Calculated properties

formula	symmetry	system	method	result
TaNbP2	Imm2, No. 44	+4.5% strain applied along the [010] axis	DFT-r2SCAN	longest distance from P to its first shell of neighbours 2.566 Å; mean transverse strain -1.373 %
In3GaP4	Pmmm, No. 47	external pressure of 3 GPa	DFT-PBEsol	longest distance from P to its first shell of neighbours 2.656 Å; change in volume -4.805 %
GaAlPAs	Pmm2, No. 25	-0.8% strain applied along the [010] axis	DFT-PBEsol	longest distance from P to its first shell of neighbours 2.379 Å; mean transverse strain 0.197 %
Al3PAs2	Imm2	at 1.5 GPa	DFT-PBE	longest distance from P to its first shell of neighbours 2.394 Å; change in volume -1.970 %
orthorhombic NbPO5	-	+2% strain applied along the [100] axis	DFT-PBEsol	longest distance from P to its first shell of neighbours 1.547 Å; mean transverse strain -0.682 %
WP2	C2/m	+3% uniaxial strain along [010]	DFT-PBEsol	longest distance from P to its first shell of neighbours 2.761 Å; mean transverse strain -0.524 %
Ta2VMoP4	Pm	-2% uniaxial strain along [010]	DFT-PBE	longest distance from P to its first shell of neighbours 2.936 Å; mean transverse strain 0.423 %
HfSnP2I2	Pm, No. 6	(100)-plane biaxial strain: -1%	PBE+D3(BJ)	longest distance from P to its first shell of neighbours 2.624 Å; strain normal to the (100) plane 0.810 %
Ga4P3As	Amm2, No. 38	-	DFT-PBEsol	longest distance from P to its first shell of neighbours 2.379 Å
TaNbAsP	Imm2, No. 44	(010)-plane biaxial strain: +3%	DFT-PBEsol	longest distance from P to its first shell of neighbours 2.563 Å; strain normal to the (010) plane -2.709 %
Al3P2As	Imm2, No. 44	(001)-plane biaxial strain: +2.4%	DFT (LDA)	longest distance from P to its first shell of neighbours 2.386 Å; strain normal to the (001) plane -2.570 %
Ga3Al3N2P4	Cm	-0.8% biaxial strain in the (010) plane	DFT (LDA)	longest distance from P to its first shell of neighbours 2.414 Å; strain normal to the (010) plane 0.639 %
B2NP	Cmm2, No. 35	-	PBE+D3(BJ)	longest distance from P to its first shell of neighbours 1.858 Å
Ga2AlPAs2	Imm2	-0.5% biaxial strain in the (001) plane	DFT-PBE	longest distance from P to its first shell of neighbours 2.399 Å; strain normal to the (001) plane 0.444 %
In5P4As	Imm2	-3% uniaxial strain along [010]	DFT-PBE	longest distance from P to its first shell of neighbours 2.586 Å; mean transverse strain 0.790 %
Zn3PBi	Pmm2, No. 25	(001)-plane biaxial strain: +1.6%	DFT-PBEsol	longest distance from P to its first shell of neighbours 2.500 Å; strain normal to the (001) plane -2.133 %